| formula | space group | case | method | result |
|---|---|---|---|---|
| MgYRh2Sn2 | No. 164 | - | MACE-MPA-0 (machine-learned potential) | stiffness matrix element C44 43.06 GPa; Poisson's ratio from the Hill-averaged bulk and shear moduli 0.322; polycrystalline longitudinal sound velocity 4.342 km s⁻¹; transverse acoustic velocity v_T in polycrystalline form 2.224 km s⁻¹; Θ_D (elastic) 271.6 K |
| Ag2FeCuAs2O8 | P-4 | - | PBEsol | stiffness matrix element C44 19.85 GPa; max. atomic spin moment m_s 3.508 μB; Poisson's ratio from the Hill-averaged bulk and shear moduli 0.353; polycrystalline longitudinal sound velocity 4.014 km s⁻¹; transverse acoustic velocity v_T in polycrystalline form 1.911 km s⁻¹; Θ_D (elastic) 267.3 K |
| HgCd6Te7 | No. 119 | - | Stillinger-Weber (force field) | stiffness matrix element C44 22.51 GPa; Poisson's ratio from the Hill-averaged bulk and shear moduli 0.305; polycrystalline longitudinal sound velocity 3.317 km s⁻¹; transverse acoustic velocity v_T in polycrystalline form 1.757 km s⁻¹; Θ_D (elastic) 180.6 K |
| L12 Cu3Al | No. 221 | - | r²SCAN | stiffness matrix element C44 99.55 GPa; Poisson's ratio from the Hill-averaged bulk and shear moduli 0.351; polycrystalline longitudinal sound velocity 5.335 km s⁻¹; transverse acoustic velocity v_T in polycrystalline form 2.554 km s⁻¹; Θ_D (elastic) 372.4 K |
| Sc2RuIr | No. 225 | - | rev-vdW-DF2 | stiffness matrix element C44 70.16 GPa; Poisson's ratio from the Hill-averaged bulk and shear moduli 0.298; polycrystalline longitudinal sound velocity 5.254 km s⁻¹; transverse acoustic velocity v_T in polycrystalline form 2.820 km s⁻¹; Θ_D (elastic) 369.5 K |
| In4GeBi2Te | No. 121 | fixed In4GeSb2Te cell | r²SCAN | stiffness matrix element C44 24.33 GPa; Poisson's ratio from the Hill-averaged bulk and shear moduli 0.331; polycrystalline longitudinal sound velocity 3.333 km s⁻¹; transverse acoustic velocity v_T in polycrystalline form 1.676 km s⁻¹; Θ_D (elastic) 172.7 K |
| Ba5Bi2OS | No. 123 | - | SevenNet-0+D3(BJ) (machine-learned potential) | stiffness matrix element C44 11.24 GPa; Poisson's ratio from the Hill-averaged bulk and shear moduli 0.315; polycrystalline longitudinal sound velocity 2.967 km s⁻¹; transverse acoustic velocity v_T in polycrystalline form 1.542 km s⁻¹; Θ_D (elastic) 153.7 K |
| Zr2GaB | R-3m | - | SevenNet-l3i5 (machine-learned potential) | stiffness matrix element C44 67.12 GPa; Poisson's ratio from the Hill-averaged bulk and shear moduli 0.338; polycrystalline longitudinal sound velocity 5.079 km s⁻¹; transverse acoustic velocity v_T in polycrystalline form 2.512 km s⁻¹; Θ_D (elastic) 320.8 K |